Pt9CoHf2 (P4/mmm) / r2SCAN with spin–orbit coupling / orbital contribution to the Co magnetic moment with spins oriented along the c axis: 0.053 Bohr magnetons
CoCr2C (Pnma) / r2SCAN with spin–orbit coupling / μ_orb of Cr (spins ∥ a): -0.002 Bohr magnetons / orbital contribution to the Cr magnetic moment with spins oriented along the c axis: -0.002 Bohr magnetons
MnRu3Al2 (Cmmm) / r2SCAN with spin–orbit coupling / orbital magnetic moment of manganese with spins along the b axis: 0.020 Bohr magnetons / μ_orb of Mn (spins ∥ a): 0.023 Bohr magnetons
MnNi14Al (P4/mmm) / r2SCAN with spin–orbit coupling / orbital contribution to the Mn magnetic moment with spins oriented along the c axis: 0.013 Bohr magnetons / μ_orb of Mn (spins ∥ a): 0.016 Bohr magnetons
MgNiIr2 (C2/m) / r2SCAN with spin–orbit coupling / orbital moment μL of Ni for spins parallel to [1 0 0.94]: 0.047 Bohr magnetons / orbital moment μL of Ir for spins parallel to [1 0 0.94]: 0.011 Bohr magnetons / orbital magnetic moment of nickel with spins along the b axis: 0.015 Bohr magnetons / orbital magnetic moment of iridium with spins along the b axis: 0.052 Bohr magnetons
FeYB2 (Pnma) / r2SCAN with spin–orbit coupling / orbital magnetic moment of iron with spins along the b axis: 0.044 Bohr magnetons
CoFe4Cr (P4/mmm) / r2SCAN with spin–orbit coupling / orbital contribution to the Cr magnetic moment with spins oriented along the c axis: -0.003 Bohr magnetons / μ_orb of Cr (spins ∥ a): -0.008 Bohr magnetons
Pd6VY (P4/mmm) / r2SCAN with spin–orbit coupling / orbital contribution to the V magnetic moment with spins oriented along the c axis: -0.002 Bohr magnetons / μ_orb of V (spins ∥ a): 0.006 Bohr magnetons